Simulation summary

* SSb$_3$Ti$_2$Zr$_3$ [P6$_3$/mcm, no. 193]: r²SCAN energy of formation -0.96 eV/atom
* Re3S3I2Cl [P-1]: PBE energy of formation -0.49 eV/atom
* Nb$_4$Se [P4$_2$/m, no. 84]: r2SCAN+rVV10 energy of formation -0.38 eV/atom
* CaCrO$_4$Sm [Cmc2$_1$, no. 36]: r2SCAN+U energy of formation -3.18 eV/atom
* BO$_3$Tl [C2/c, no. 15]: r2SCANh energy of formation -1.63 eV/atom
* CoF$_6$FeLi [P312, no. 149]: r2SCAN+U energy of formation -2.64 eV/atom
* iron triantimonide skutterudite: r²SCAN energy of formation 0.05 eV/atom
* Y3Ni4Si4 [Immm]: r²SCAN energy of formation -0.85 eV/atom
* FeCr(BO3)2 [R-3]: r²SCAN energy of formation -2.32 eV/atom
* BNaO$_4$Si [P6$_3$, no. 173], spin polarization neglected: r²SCAN energy of formation -2.70 eV/atom
* AlReSi [P4/mmm, no. 123]: r²SCAN energy of formation -0.45 eV/atom
* CoCsO$_2$ [I4$_1$22, no. 98]: r2SCAN+U energy of formation -1.36 eV/atom
* Na2Ca2Ta3O10 [I4/mmm]: r²SCAN energy of formation -2.97 eV/atom
* magnesium telluromolybdate (MgMoTeO$_6$) [P2$_1$2$_1$2, no. 18]: r2SCAN+rVV10 energy of formation -2.05 eV/atom
* La$_3$Li$_3$Sb$_4$ [R-3m, no. 166]: r²SCAN energy of formation -1.24 eV/atom
* thallium indium diselenide (TlInSe$_2$) [I4/mcm, no. 140]: HSE06+D3 energy of formation -0.62 eV/atom